DFT results

formula, symmetry, system, measured, functional, remark, result
rhombohedral Ti5B8N, "R-3m, no. 166", compare: mixture, -, LDA against the same mixture relaxed again, -, energy in LDA above the mixture of its competing phases 30 meV per atom
BeAl2SiP4, I-4, -, -, AFQMC on cohesion (against r²SCAN), -, correction by AFQMC to the cohesive energy 0.05 eV per atom
Au2RuO6, P-1, -, -, r²SCAN, -, formation energy -0.43 eV per atom
monoclinic Cd5InSb2As3, "Cc, no. 9", (010) surface plane, -, r²SCAN+rVV10, -, surface energy 0.59 J/m²
SbSiSe4, C2/m, no spin, -, r²SCAN+rVV10, -, volume 33.3 Å³ per atom
orthorhombic Ag2Mg2SiO5, "Ama2, no. 40", -, -, r²SCAN, -, computed least direct gap 0.63 eV
monoclinic CuCoF3, "P21/m, no. 11", -, -, r²SCAN+U, the magnetic order is undecided, largest atomic moment 2.63 μB; magnetisation 0.57 T; lead of parallel spins over the best other order 0.0 meV per magnetic atom
Co7H, R-3m, "u: 6.8, double counting: fixed, kelvin: 600", -, "PBEsol+DMFT at 600 K with U = 6.8 eV and a fixed double counting, paramagnetic", -, "paramagnet's gap by DMFT 0.0 eV; mass enhancement by DMFT 1.90; electronic heat capacity coefficient γ by DMFT, per formula unit 79.6 mJ/(mol K²); paramagnet's largest lasting local moment along one axis by DMFT 0.70 μB; largest instantaneous local moment along one axis by DMFT 1.59 μB"
trigonal Mg8Fe2O11, "P-3m1, no. 164", -, -, HSE, -, computed band gap 2.90 eV
hexagonal Ta2Co3Si, "P63/mmc, no. 194", -, -, r²SCAN, -, shear modulus 135 GPa; Young's modulus 346 GPa
triclinic W4CrFePtCu, "P-1, no. 2", -, -, r²SCAN, -, largest atomic moment 3.23 μB; magnetisation 0.20 T; size of the spin polarisation at Fermi level 11 %; lead of parallel spins over the best other order -109 meV per magnetic atom
tetragonal BaCoRuO5, "P42/mmc, no. 131", -, -, r²SCAN, -, largest atomic moment 1.51 μB; magnetisation 0.00 T; lead of parallel spins over the best other order -156.9 meV per magnetic atom
trigonal CaAlIO6, "P312, no. 149", -, -, r²SCAN, -, density 4.39 g/cm³; energy above competing phases -62 meV/atom; cohesive energy 4.62 eV/atom
trigonal Li2Mn3GeO6, "P-31m, no. 162", -, -, r²SCAN+U, -, shear modulus 47 GPa; Young's modulus 124 GPa
L12 Mn3Ge, -, -, -, "r²SCAN, by a search for non-collinear orders", -, net moment with spins free to turn 3.68 μB per formula unit
hexagonal MoMnRu6, "P-6m2, no. 187", -, -, r²SCAN, -, formation energy -0.02 eV per atom
triclinic Th14Hf7TiO44, "P1, no. 1", (1-10) surface plane, -, r²SCAN, -, surface energy 1.34 J/m²
Cr3Fe3Ga2B, P-62m, -, -, r²SCAN, -, volume 12.0 Å³ per atom
monoclinic AgCo(SeO3)2, "P21/c, no. 14", -, -, r²SCAN+U, -, formation energy -0.88 eV per atom
triclinic Co7TaO12, "P1, no. 1", -, -, r²SCAN+U, -, density 6.66 g/cm³; energy above competing phases 142 meV/atom
K2MgSn, P63/mmc, -, -, r²SCAN, -, shear modulus 12 GPa; Young's modulus 29 GPa
triclinic Zn3Ge3N4, "P1, no. 1", -, -, r²SCAN, -, density 5.99 g/cm³; energy above competing phases 77 meV/atom; cohesive energy 3.71 eV/atom; states at Fermi level 0.06 per eV per atom
trigonal ThFe4Si, "P3m1, no. 156", -, -, r²SCAN, -, volume 15.4 Å³ per atom
monoclinic Sc2VTe4, "Cm, no. 8", -, -, HSE, -, computed band gap 0.90 eV
SrCu2O2, I41/amd, no spin, "SrCu2O2 (I41/amd): density = 5.51 g/cm³ (single crystal, direct density measurement)", r²SCAN, -, density 5.62 g/cm³; cohesive energy 4.58 eV/atom
LaYHfSe5, Pmc21, -, -, r²SCAN+rVV10, -, magnetic moment 0.00 μB per atom
orthorhombic KTcO(AsO4), "Pna21, no. 33", -, -, r²SCAN, -, density 4.07 g/cm³; energy above competing phases -27 meV/atom; cohesive energy 4.73 eV/atom
monoclinic MnFe3B4, "Pm, no. 6", -, -, r²SCAN, -, magnetic moment 1.08 μB per atom
hexagonal dinickel germanide, "P63/mmc, no. 194", spin-unpolarized, -, r²SCAN, -, volume 11.5 Å³ per atom
rhombohedral Fe3GaAl, "R-3m, no. 166", -, -, r²SCAN, -, magnetic moment 1.29 μB per atom
Mn3OsIr8B4, R3m, -, -, r²SCAN, the magnetic order is undecided, largest atomic moment 3.82 μB; magnetisation 0.21 T; size of the spin polarisation at Fermi level 22 %; lead of parallel spins over the best other order -91 meV per magnetic atom
rhombohedral LaCu3O2(CO3), "R3m, no. 160", -, -, r²SCAN+rVV10, -, volume 15.9 Å³ per atom